At the r2SCAN+rVV10 level, RuNa2ONBr5 [Pmn2_1, #31] (no spin) shows a formation energy of -0.9 eV/atom. According to r²SCAN, Mg2NCl [I-42d] has a formation energy of -1.3 eV/atom. According to r²SCAN, Li2NaSb [F-43m, #216] has a formation energy of -0.6 eV/atom. According to r2SCAN+rVV10, SnPbLi2S4 [I-42m, #121] has a formation energy of -0.9 eV/atom. According to PBEsol, CoLaSi2 [Cmcm, #63] has a formation energy of -0.8 eV/atom. At the r²SCAN level, BeZnSi2O6 [C222, #21] shows a formation energy of -2.6 eV/atom. According to r²SCAN, Ag3Pt2Sr [P6/mmm, #191] has a formation energy of -0.3 eV/atom. At the r2SCAN+rVV10 level, CuSr2LiH6 [I4/m, #87] (no spin) shows a formation energy of -0.5 eV/atom. At the HSE06+D3 level, antimony trifluoride (SbF3) [Cmcm, #63] shows a formation energy of -2.2 eV/atom. In the lab, SbF3 (Ama2) shows a formation enthalpy of -899.4 kJ/mol. According to r2SCAN+rVV10, Cs2KScI6 [Fm-3m] has a formation energy of -1.6 eV/atom. According to PBEsol, MoScSi [P4/nmm, #129] has a formation energy of -0.6 eV/atom. According to r²SCAN, PdMn2H [I-4m2, #119] has a formation energy of -0.2 eV/atom. According to rev-vdW-DF2, SnTlF3 [R3c, #161] has a formation energy of -2.2 eV/atom. At the r2SCAN+rVV10 level, ZnCaSb2 [P2_1/m, #11] shows a formation energy of -0.6 eV/atom. According to r²SCAN, Pt5Y [P6/mmm, #191] has a formation energy of -0.7 eV/atom. At the r²SCAN level, Rh2Cd5 [Pbam] shows a formation energy of -0.2 eV/atom. At the r²SCAN level, Ni2SrLi2P2 [R-3m, #166] shows a formation energy of -0.8 eV/atom. At the r²SCAN level, PdSr2LiH5 [Pmmm, #47] shows a formation energy of -0.6 eV/atom. According to r2SCAN+rVV10, SnTe2 [I4/mcm] has a formation energy of -0.1 eV/atom. According to optB86b-vdW, ordered GeBr0.5Cl1.5 [P2_1/m, #11] has a formation energy of -0.9 eV/atom. According to r²SCAN, Ca3Zn4Ga7 [Immm] has a formation energy of -0.4 eV/atom. At the r²SCAN level, MoAgLiO4 [Imma, #74] shows a formation energy of -1.8 eV/atom. At the r2SCAN+rVV10 level, RbSnBrF2 [P21/m] shows a formation energy of -2.2 eV/atom. At the r²SCAN level, AuLuH [P-6m2, #187] shows a formation energy of -0.6 eV/atom. At the r²SCAN level, Os2MnV [Fm-3m, #225] shows a formation energy of -0.2 eV/atom. According to r2SCAN+rVV10, potassium hexabromopalladate(IV) (K2PdBr6) [R-3, #148] has a formation energy of -1.1 eV/atom. According to PBE, antiperovskite Mn3CuN [Pm-3m] has a formation energy of -0.1 eV/atom. At the PBEsol level, Be2PtCo [Fm-3m, #225] shows a formation energy of -0.6 eV/atom. At the r2SCAN+rVV10 level, HgCdPCl [C2/m] shows a formation energy of -0.5 eV/atom. According to r²SCAN, lutetium oxyhydroxide (LuO(OH)) [P2_1/m, #11] has a formation energy of -2.8 eV/atom. At the r2SCAN+rVV10 level, ordered Na0.5Li1.5S [P4/nmm, #129] shows a formation energy of -1.5 eV/atom. At the r2SCAN+rVV10 level, RbGeICl2 [Cm, #8] shows a formation energy of -1.3 eV/atom.